DFT results

Formula & Space group & System & Functional & Remark & Result \\
\hline
the reaction AlH3Cl* + WO2Cl* → WHO2Cl* + AlH2Cl* on W(110) & - & - & harmonic transition-state theory on RPBE//rev-vdW-DF2 & - & 200 °C forward rate constant per site at unit coverages, log10(k/s⁻¹) 7.5; 300 °C forward rate constant per site at unit coverages, log10(k/s⁻¹) 8.3; 400 °C forward rate constant per site at unit coverages, log10(k/s⁻¹) 8.9; log10 of the reverse rate coefficient in s⁻¹ per surface site at 300 °C, for unit coverages of the reacting species 11.4 \\
NO* on mixed Ru/Si-terminated RuSi(110) (CsCl structure) & - & - & detailed balance with unit sticking on rev-vdW-DF2 & this method missed its lab check on binding energies & base-10 logarithm of the desorption rate constant in s⁻¹ at 200 °C -4.7; base-10 logarithm of the desorption rate constant in s⁻¹ at 300 °C -1.1; base-10 logarithm of the desorption rate constant in s⁻¹ at 400 °C 1.4 \\
β-Si3N4(0001) (NH2: 6.0 nm⁻², NH: 6.0 nm⁻²) & - & band of the Si-N stretch of NH2 bonded to Si (mixed with the motion of the slab's own bonds; 2 modes per cell) at the reacting site before the step N-H* + Hf(MeCp)2Me(OMe) → N-Hf(MeCp)2(OMe)* + CH4, 1.5 nm² surface cell & GGA-PBEsol & such values missed their lab check in r2SCAN+rVV10 & intensity-weighted band centre (harmonic) 827 cm^-1 \\
atomic F adsorbed on bare Si(111), with adatoms and rest atoms (2×2) & - & surface concentration 0.65E14 cm-2 & r2SCAN+rVV10 & the gap nearly closes, so it's sensitive to the cell and method & slab deformation energy 0.42 eV; interaction energy between the deformed adsorbate and the deformed surface -6.00 eV; nonlocal dispersion contribution to the adsorption energy -0.03 eV; ΔE_ZPE on adsorption 0.06 eV; maximum adsorbate vibrational wavenumber (harmonic approximation) 826 cm^-1 \\
gaseous Cu(acac)(PH3) & - & acac: acetylacetonato & PBE0-D3(BJ) & - & d_Cu-O (central atom-ligand bond) 1.944 angstrom; d_Cu-P (central atom-ligand bond) 2.109 angstrom; intrinsic atomic orbital charge on the central Cu 0.67 e; QTAIM atomic charge q(Cu) at the central atom 0.59 e \\
third intermediate in the aqueous cleavage of the Si-O bond of SiF3-OSiH3 (a cluster model of SiO2) by water (helped by HF) & - & 3 further explicit waters, etchant at 1 mol/L, associative path; at this point: adduct & B3LYP-D4/C-PCM & - & internuclear distance of the scissile Si–O bond to the leaving group 1.903 angstrom \\
amorphous oxide with a metal composition of In:Ga:Zn = 1:1:2 & - & Ga atom (bonded to 4 O at 1.83 to 1.88 Å), pristine, quenched model 6 & r²SCAN & such values missed their lab check; a learned potential made the glass & ⁷¹Ga NMR quadrupolar coupling parameter C_Q -11.0 MHz; η (EFG) 0.82 \\
Y-Cu compound YCu & Pm-3m & DFT-r2SCAN optimised crystal structure & HSE06 + Boltzmann transport with a constant mean free path & the same calculation in r2SCAN missed its lab check & ordinary low-field Hall coefficient RH at 295 K (negative for electrons) 1.19 ×10⁻¹⁰ m³/C \\